Simulation summary

formula, symmetry, case, method, remark, result
"unsaturated bond on a Si atom bonded to three N atoms, close to the interface of Si3N4 on GaN(1-100)", -, "4.5 Å into the amorphous Si3N4 from interface 1, total charge 0, reaction: Si• + H2 → Si-H + H", hybrid DFT (HSE06), "one path at one site in one model; the released atom ends up bonded, not free; not checked against measurements", forward activation energy 0.49 eV
gas-phase ion-pair formation e⁻ + SeH(OSiMe3) → SeH⁻ + OSiMe3⁺ (rearranged) + e⁻, -, -, ωB97M-V//ωB97X-D3(BJ), not checked against measurements, thermochemical threshold E_th(0 K) 6.51 eV
"Si3N4 (amorphous, surface NH2: 4.3 nm⁻², surface NH: 4.3 nm⁻²)", -, "band of the antisymmetric N-H stretch of weakly hydrogen-bonded NH2 bonded to Si (one mode per cell) at the reacting site after the step N-H* + SiMe3(NMe2) → N-SiMe3* + HNMe2, A_cell = 1.2 nm²", DFT (PBEsol), "not checked against measurements; one small patch, and a learned potential made the glass; the product may have lower forms", infrared band strength per cell for out-of-plane polarisation 1.8 km/mol
a shorted capacitor of polar (Pca21) Hf0.5Zr0.5O2 (001) between Si-ended CoSi2(001) electrodes, -, "8 cation planes thick, ordered alloy, fluorite-type CoSi2 strained to fit the film, abrupt single-domain model, polarization counted from cubic fluorite, with 1 O added for each outermost cation at its top interface, polarized toward the top interface", HSE06 band edges on the r2SCAN+rVV10 line-up, this method missed its lab check; the electrode is strained by up to 5.1%; an electrode reconstructed, electron injection barrier at the electrode from which the polarization points away 1.89 eV; electron barrier height for polarization directed toward the interface 1.59 eV; hole barrier Φ_h at the interface with negative bound polarization charge 3.86 eV; p-type Schottky barrier with polarisation pointing towards the interface 4.16 eV
GaN (gallium(III) nitride), -, "(Sc_Ga–Vac_N) defect complex, charge state +1", DFT (r2SCAN), "such values missed their lab check, which had only other elements", "initial-state Ga 2p BE shift vs. the perfect crystal (avg. of 3 atoms, 2.4 Å from defect center) 0.98 eV; initial-state Ga 2p BE shift vs. the perfect crystal (avg. of 2 atoms, 3.4 Å from defect center) 0.38 eV"
clean (110) surface of tungsten, -, "surface W atom (bonded to 10 W, and to Cl and W of the adsorbate; 0.1 Å above the adsorbate-free surface's top heavy atom) beside reacted WOCl4 (split into ClOW (on W) and 3 × Cl (on W)), at a coverage of 0.88/nm²", RPBE ΔSCF on r2SCAN+rVV10 geometries, "its lab check passed, but had no case like this; other products may be lower", "W 4f7/2 binding energy (referenced to the Fermi level, calibrated to one measured line) 31.42 eV; XPS chemical shift of W 4f7/2 from the substrate component 0.03 eV"
one Se atom on free-standing graphene with a single C vacancy whose 3 rim atoms are replaced by N, -, -, RPBE-D3(0) on r2SCAN+rVV10 geometries, "r2SCAN+rVV10 missed the one such barrier measured; bonds of the sheet break open; the atom probably desorbs more easily than it passes; partly strain, at r2SCAN+rVV10's lattice constant", energy barrier from its landing spot through the sheet to the opposite side 3.48 eV
amorphous indium gallium zinc oxide with an atomic ratio of In:Ga:Zn = 2:1:3, -, "O atom (bonded to 1 In, 1 Ga and 2 Zn; 3.54 Å from the defect) at interstitial H (charge -1; as H on metal; nearest metals Zn at 1.6 Å, Zn at 1.7 Å, Ga at 2.5 Å, Zn at 2.5 Å and Ga at 3.0 Å)", HSE06 on r2SCAN geometries, "such values missed their lab check; a learned potential made the glass; usually not the lowest form at this charge; the sign means little, as η is near 1", nuclear quadrupole coupling constant C_Q of ¹⁷O -2.29 MHz
Sn monomer at a close-packed step on Cu(100), -, -, r2SCAN+rVV10, this method missed its lab check on barriers, "activation energy for adatom hopping on the upper terrace 0.485 eV; migration barrier along the step bottom, by hopping 0.229 eV; step-descent barrier by hopping, from the upper step edge 0.896 eV; ESB for a descending hop (descent transition state relative to terrace transition state) 0.426 eV; interlayer diffusion barrier by the exchange (push-out) mechanism, from the upper step edge 0.462 eV; ES barrier for descent by exchange, E_saddle(step) − E_saddle(terrace) -0.008 eV"
gaseous SbBr3, -, name: antimony tribromide, binary-encounter-Bethe (BEB) theory on G0W0 levels//ωB97X-D3(BJ), not checked against measurements, electron energy E_max at peak ionization cross section 58 eV
bixbyite indium(III) oxide, "Ia-3, cubic", "(Sn_In–Vac_O) defect complex, In site with O coordination number 6 and average bond distance 2.19 Å, supercell moment 0 μB for charge +3, 1 μB for charge +2", DD-r2SCAN, one charge is never the lowest (negative U); the pair isn't bound at some charges; the host also self-traps holes; such values missed their lab check, free-to-bound emission linewidth at 0 K (hole capture in charge state +2) 0.43 eV
RhAl (rhodium aluminide), "Pm-3m, cubic", "vacancy-mediated migration of Re, substitutional on the Rh site, paired with V_Rh", PBEsol on r2SCAN geometries, not checked against measurements; activation energies built on it missed their lab check, migration barrier in all three dimensions 4.44 eV; energy of the highest solute–vacancy exchange transition state above the lowest-energy solute–vacancy pair 4.44 eV